Compound	Space group	Case	Method	Remark	Result
a-InGaZnO (In:Ga:Zn = 2:1:2)	-	In atom (bonded to 6 O; 3.85 Å from the defect) at an O vacancy holding one H (charge +1; as H on metal; the missing O was bonded to 1 In, 1 Ga and 1 Zn; nearest metals Ga at 1.9 Å, Zn at 2.2 Å, Zn at 2.7 Å, In at 3.0 Å and Ga at 3.7 Å)	r2SCAN	such values missed their lab check, which had only other elements; a learned potential made the glass; the sign means little, as η is near 1	¹¹⁵In quadrupolar coupling constant C_Q -157 MHz; ηQ 0.91
4H-SiC	-	Si_C–Mg_Si pair, on the quasi-cubic site of C and the quasi-cubic site of Si, net spin 0 μB at charge 0 and 1 μB at charge -1	DD-r²SCAN	such values missed their lab check	vertical luminescence energy for conduction-band electron capture, initial defect charge 0 1.59 eV; vertical photoionisation energy for electron release from charge state -1 2.31 eV; classical (Franck-Condon) emission energy for radiative hole capture at charge -1 1.19 eV; Franck-Condon photoionization energy for hole release from charge 0 1.91 eV
the first transition state in the aqueous cleavage of the Si-O bond of Si(CH3)F2-OSiH3 (a cluster model of a low-k organosilicate) by HF	-	3 further explicit waters, etchant at 1 mol/L, associative path; at this point: Si-F forms and 2 H transfers	B3LYP-D4/C-PCM	-	r(Si–O_leaving) 1.643 Å; magnitude of the imaginary vibrational frequency 215 cm-1; bond-forming Si–F distance 2.218 Å; entering group–reaction centre–leaving group angle 82 degrees
Σ3 (111)[1-10] symmetric tilt grain boundary in fluorite CoSi2	-	uniaxial strain normal to the GB at 0 K (transverse lattice clamped), 30-site bicrystal supercell, 3.8 Å minimum lateral extent, 15 Å between boundaries	PBEsol	not checked against measurements; a lower structure of the boundary may exist; the cell has a further fault beside this boundary	Δσ_ideal/σ_ideal,bulk with the bulk reference loaded the same way in its primitive cell -14.1 %
tetragonal P4mm KNbO3(001) slab between two Ni-terminated NiAl(001) contacts held at the same potential	-	16 cation planes thick, ending in NbO2 below and KO above, CsCl-type NiAl strained to fit the film, abrupt single-domain model, polarized toward the top interface, reached by spontaneous reversal from the opposite polarity	RPBE on r²SCAN+rVV10 geometries	not checked against measurements; sensitive to the k-mesh; carriers spilled into the film in r2SCAN+rVV10, so barriers and fields reflect a pinned band edge, not the interface	internal electric field along the film normal (positive along the polarization) -0.4 MV/cm
fluorinated monoclinic HfO2(-111), with 18.3 F per nm²	-	O atom (bonded to C, and to Hf of the surface) of intact adsorbed dicobalt hexacarbonyl tert-butylacetylene, coverage 0.76 per nm²	r²SCAN ΔSCF on r²SCAN+rVV10 geometries	not checked against measurements; the surface is metastable, as it has a lower form; a bond of the surface opens; less sure, as electrons probably drifted into a level that the hole pulls down	core-level O 1s binding-energy shift (relative to O bonded to C in gaseous CCTBA) 0.20 eV; final-state (screening) part of the O 1s shift (relative to O bonded to C in gaseous CCTBA) -1.11 eV
dissociation of adsorbed N2O into adsorbed N2 and O on Mo(110) with 1.7 preadsorbed ethylbenzene molecules per nm²	-	1.75 nm² cell, PhEt: ethylbenzene	harmonic transition-state theory on RPBE//rev-vdW-DF2	the layer rearranges into a higher form than its reference, and a lower one may exist; the search may have missed a lower arrangement of the layer; no saddle was found on the path	common logarithm of the rate constant of the back reaction in s⁻¹ per site, at 300 °C and unit coverages -16.1; base-10 logarithm of the reaction probability per incident gas molecule at 300 °C, if not blocked by the layer 0.0
Ru	P63/mmc	ordered alloy with Zr on 1 of 16 Ru sites, neutral Ru15Zr cell of symmetry P-6m2, in tension along [0001], other stresses relaxed	r2SCAN	run without spin, though a magnetic state lies lower at the highest stress	d(Ru–Ru) (most elongated Ru–Ru bond, tensile strain ε = 10%) 2.919 Å; d(Ru–Ru) (most elongated Ru–Ru bond, tensile strain ε = 11.2%) 2.992 Å; d(Ru–Ru) (most elongated Ru–Ru bond, tensile strain ε = 12.5%) 3.053 Å; d(Ru–Ru) (most elongated Ru–Ru bond, tensile strain ε = 15%) 3.153 Å
CdTe (F-43m) with Sb replacing 6.25% of the Te atoms (9.0×10²⁰ cm⁻³)	-	ordered doping with neutral centers, lattice parameters constrained to undoped r2SCAN+rVV10 values, excluding spin-orbit coupling	TASK on r²SCAN geometries	the same calculation in HSE06 missed its lab check	Burstein–Moss shift ΔEBM (undoped host, rigid bands, same hole concentration) 0.362 eV; hole optical mass from rigid-band filling of the pure host to the same carrier concentration 0.640 m₀; rigid-band unscreened plasma energy of the pristine host at equal hole density 1.39 eV
amorphous indium zinc oxide with an atomic In:Zn ratio of 1:2	-	O atom (bonded to 3 In and 1 Zn; 3.80 Å from the defect) at an O vacancy holding one H (charge +1; as H on metal; the missing O was bonded to 4 Zn; nearest metals Zn at 1.8 Å, Zn at 1.8 Å, Zn at 2.0 Å, Zn at 2.4 Å and Zn at 3.1 Å)	r2SCAN	such values missed their lab check; a learned potential made the glass	¹⁷O quadrupole coupling constant (C_Q) 2.76 MHz; ηQ 0.70
a-InGaZnO (In:Ga:Zn = 1:1:4)	-	O atom (bonded to 2 In and 2 Zn; 3.31 Å from the defect) at an O vacancy (charge 0; the missing O was bonded to 1 In and 2 Zn; nearest metals Zn at 1.6 Å, Zn at 1.7 Å, In at 1.8 Å, Zn at 2.8 Å and In at 3.0 Å)	LAK on r²SCAN geometries	such values missed their lab check; a learned potential made the glass	¹⁷O quadrupole coupling constant (C_Q) -1.73 MHz
amorphous indium gallium oxide with an atomic In:Ga ratio of 2:1	-	Ga atom (neighbours O at 1.87, 1.89, 1.95 and 1.98 Å; H at 1.93 Å; nearest metal In at 3.03 Å; 1.93 Å from the defect) at an O vacancy with one H 2.6 Å away (charge -1; as H on metal; the missing O was bonded to 3 In and 1 Ga; the metals nearest to the vacant site are In at 1.7 Å, Ga at 2.2 Å, In at 2.2 Å, Ga at 2.5 Å and Ga at 3.5 Å)	r2SCAN	such values missed their lab check; a learned potential made the glass; metals trap two of the electrons, and in HSE06 such forms are almost never as stable as charge +1	⁷¹Ga quadrupolar coupling constant C_Q 10.3 MHz; ηQ 0.38
a-InGaZnO (In:Ga:Zn = 4:1:1)	-	In atom (bonded to 6 O; 3.68 Å from the defect) at an O vacancy with one H 2.9 Å away (charge -1; as H on metal; the missing O was bonded to 3 In and 1 Zn; the metals nearest to the vacant site are In at 1.9 Å, In at 2.1 Å, Zn at 2.2 Å, In at 2.2 Å and In at 3.6 Å)	HSE06 on r²SCAN geometries	such values missed their lab check, which had only other elements; a learned potential made the glass; it may ionize in a larger cell; metals trap two of the electrons, and in HSE06 such forms are almost never as stable as charge +1	¹¹⁵In quadrupolar coupling constant C_Q 120 MHz
Ti	P63/mmc	Re on Ti's site at the top of the slip by 1/3[-12-10] on (10-10)	r2SCAN	this method probably overstates the magnetism	μ(Re) at the nearest site to the fault plane 0.03 Bohr magnetons; local magnetic moment on Re in the bulk-like region away from the fault 0.00 Bohr magnetons
AlN(0001) covered with H	-	neutral P atom on N's site, one top atom in four left bare, the rest capped with H, 1.00 nm² cell	r²SCAN+rVV10	charges from the smooth valence density	Bader charge of the P atom (in the fourth atomic layer) -2.33 e; Bader charge of the P atom (in the sixth atomic layer) -2.27 e
Pd2Si (palladium silicide)	P-62m	added Ru atom, kick-out configuration on an Pd site	r2SCAN	-	QTAIM atomic charge q(Ru) -0.62 e; Ru magnetic moment 0 Bohr magnetons; defect relaxation volume 17.3 Å^3; minimum Ru-Si distance 2.34 Å; minimum Ru-Pd distance 2.90 Å